Calculated properties

DFT-r2SCAN gives Pd1 Si3 Sr1 in I4mm a states at the Fermi level per eV per atom of its element (Sr 4d) of 0.19, a states at the Fermi level per eV per atom of its element (Pd 4d) of 0.18 and a states at the Fermi level per eV per atom of its element (Si 3p) of 0.31.
DFT-r2SCAN gives W2Ni6Ru in C2/m a states at the Fermi level per eV per atom of its element (W 5d) of 0.67, a states at the Fermi level per eV per atom of its element (Ni 3d) of 0.70 and a states at the Fermi level per eV per atom of its element (Ru 4d) of 0.62.
r2SCAN+rVV10 predicts that Ca4 N1 Te2 in I4/mmm has a states at the Fermi level per eV per atom of its element (Ca 3d) of 0.63, a states at the Fermi level per eV per atom of its element (N 2p) of 0.059, a states at the Fermi level per eV per atom of its element (Te 5s) of 0.009 and a states at the Fermi level per eV per atom of its element (Te 5p) of 0.037.
DFT-r2SCAN gives Y2Pt3AuSn4 in P-4m2 a states at the Fermi level per eV per atom of its element (Y 4d) of 0.64, a states at the Fermi level per eV per atom of its element (Pt 5d) of 0.21, a states at the Fermi level per eV per atom of its element (Au 5d) of 0.095, a states at the Fermi level per eV per atom of its element (Sn 5s) of 0.047 and a states at the Fermi level per eV per atom of its element (Sn 5p) of 0.29.
DFT-r2SCAN predicts that Al1 Rh2 Ta1 in I4/mmm has a states at the Fermi level per eV per atom of its element (Rh 4d) of 0.31, a states at the Fermi level per eV per atom of its element (Ta 5d) of 0.52 and a states at the Fermi level per eV per atom of its element (Al 3p) of 0.14.
DFT-r2SCAN gives Ir4 Sc5 Zr1 in P4/mmm a states at the Fermi level per eV per atom of its element (Sc 3d) of 0.32, a states at the Fermi level per eV per atom of its element (Zr 4d) of 1.85 and a states at the Fermi level per eV per atom of its element (Ir 5d) of 0.17.
r2SCAN+rVV10 gives Cu5SeS2 in I4/mmm a states at the Fermi level per eV per atom of its element (Cu 3d) of 0.32, a states at the Fermi level per eV per atom of its element (Se 4p) of 0.41 and a states at the Fermi level per eV per atom of its element (S 3p) of 0.81.
DFT-r2SCAN gives Ca1 In4 Mg1 in Immm a states at the Fermi level per eV per atom of its element (Ca 3d) of 0.36, a states at the Fermi level per eV per atom of its element (In 5s) of 0.058 and a states at the Fermi level per eV per atom of its element (In 5p) of 0.29.